DFT results

Within r2SCAN, hexagonal Mg6AgIn2 (P-62m) (remark: metallic, and in good metals electrons carry most of the heat) is found to have a B/G of 2.30, a P-wave velocity VP of 4.32 km/s, a shear sound velocity of 2.27 km/s, an average speed of sound of 2.54 km/s, a TD of 271 K and a minimum lattice thermal conductivity of 0.64 W/(m K).
Within r2SCAN, La2Bi2O7 (P21) is found to have a B/G of 2.87, a P-wave velocity VP of 4.47 km/s, a shear sound velocity of 2.18 km/s, an average speed of sound of 2.45 km/s, a TD of 291 K and a minimum lattice thermal conductivity of 0.78 W/(m K).
Within r2SCAN, tetragonal FePt12Al3 (P4/mmm) (remark: metallic, and in good metals electrons carry most of the heat) is found to have a B/G of 2.61, a P-wave velocity VP of 4.64 km/s, a shear sound velocity of 2.34 km/s, an average speed of sound of 2.62 km/s, a TD of 318 K and a minimum lattice thermal conductivity of 0.86 W/(m K).
rhombohedral Ta6Nb (R-3) was studied in r2SCAN (remark: metallic, and in good metals electrons carry most of the heat), where its B/G equals 3.20, its P-wave velocity VP equals 4.26 km/s, its shear sound velocity equals 2.00 km/s, its average speed of sound equals 2.25 km/s, its TD equals 256 K and its minimum lattice thermal conductivity equals 0.67 W/(m K).
NbOBr3 (P-421m) was studied in r2SCAN+rVV10, where its B/G equals 1.61, its P-wave velocity VP equals 2.71 km/s, its shear sound velocity equals 1.58 km/s, its average speed of sound equals 1.75 km/s, its TD equals 176 K and its minimum lattice thermal conductivity equals 0.37 W/(m K).
Within r2SCAN, orthorhombic Pd4SnSb3 (Imm2) (remark: metallic, and in good metals electrons carry most of the heat) is found to have a B/G of 3.33, a P-wave velocity VP of 4.20 km/s, a shear sound velocity of 1.95 km/s, an average speed of sound of 2.19 km/s, a TD of 239 K and a minimum lattice thermal conductivity of 0.60 W/(m K).
Within r2SCAN, monoclinic MgZr5N6 (C2/m) (remark: metallic, and in good metals electrons carry most of the heat) is found to have a B/G of 1.49, a P-wave velocity VP of 8.37 km/s, a shear sound velocity of 4.98 km/s, an average speed of sound of 5.52 km/s, a TD of 721 K and a minimum lattice thermal conductivity of 2.0 W/(m K).
tetragonal Ta4Nb4W (I4/mmm) was studied in r2SCAN (remark: metallic, and in good metals electrons carry most of the heat), where its B/G equals 3.62, its P-wave velocity VP equals 4.54 km/s, its shear sound velocity equals 2.04 km/s, its average speed of sound equals 2.30 km/s, its TD equals 263 K and its minimum lattice thermal conductivity equals 0.71 W/(m K).
Within r2SCAN, tetragonal V5Mo4Cr (P4/mmm) (remark: metallic, and in good metals electrons carry most of the heat) is found to have a B/G of 3.10, a P-wave velocity VP of 5.94 km/s, a shear sound velocity of 2.82 km/s, an average speed of sound of 3.17 km/s, a TD of 392 K and a minimum lattice thermal conductivity of 1.1 W/(m K).
Within r2SCAN+rVV10, monoclinic Cu2Mg2(PO4)2(OH)2·5H2O (C2/c) is found to have a B/G of 2.29, a P-wave velocity VP of 6.39 km/s, a shear sound velocity of 3.36 km/s, an average speed of sound of 3.75 km/s, a TD of 544 K and a minimum lattice thermal conductivity of 1.7 W/(m K).
Within r2SCAN, Sr5Al5Sb (P-6m2) (remark: metallic, and in good metals electrons carry most of the heat) is found to have a B/G of 1.58, a P-wave velocity VP of 4.37 km/s, a shear sound velocity of 2.56 km/s, an average speed of sound of 2.84 km/s, a TD of 275 K and a minimum lattice thermal conductivity of 0.56 W/(m K).
orthorhombic HfZr3N (Pmn2_1) was studied in r2SCAN (remark: metallic, and in good metals electrons carry most of the heat), where its B/G equals 1.96, its P-wave velocity VP equals 5.12 km/s, its shear sound velocity equals 2.82 km/s, its average speed of sound equals 3.14 km/s, its TD equals 350 K and its minimum lattice thermal conductivity equals 0.84 W/(m K).